DFT results

formula	space group	system	functional	remark	result	observed
ScHfIrPd	F-43m	-	PBEsol	-	C44 66.61 GPa; Drude plasma energy ħω_p averaged over directions 5.205 eV; ρ_0λ averaged over transport directions 9.935 10⁻¹⁶ Ω m²; Voigt-Reuss-Hill Poisson ratio ν_VRH 0.388; aggregate compressional wave velocity V_P 4.252 km/s; S-wave velocity of the polycrystalline material 1.821 km/s	-
Cu2Ga4As2Se3S	C2	-	PET-MAD-S 1.6 (machine-learned potential)	-	enthalpy of formation -0.54 eV/atom	-
MgHg2Be2ZnS6	Cm	-	SevenNet-0 (machine-learned potential)	-	bulk modulus B_0 62 GPa	-
Zn2GeTe4	I-42m	+0.75% uniaxial strain along [100]	HSE06	without LO-TO splitting	maximum zone-center phonon frequency (no LO-TO splitting) 234 cm-1	-
BaPdAg2	R-3m	-	r2SCAN	doubtful	bulk resistivity at room temperature 24.6 uOhm cm	-
Ca2TaN3	C2/c	-	LDA	-	hole effective mass (harmonic mean over directions) 0.521 m_0	-
disilver telluride	P212121	-	MS2	-	calculated bandgap 0.00 eV	Ag2Te (P21/c): band gap 0.01 eV
In4NAs2P	R3m	-	LDA	-	cell volume per atom 23.6 Å³/atom	-
PdPbS4	C2/m	-	TASK	-	calculated bandgap 0.33 eV	-
LuAg2GaS4	I-4	-	HSE06	-	calculated bandgap 2.75 eV	-
Mo3Si2	P4/mbm	-	rMS-RPBEl	-	enthalpy of formation -0.24 eV/atom	-
Al5Si	Cmmm	-	MACE-MPA-0 (machine-learned potential)	-	cell volume per atom 15.9 Å³/atom	-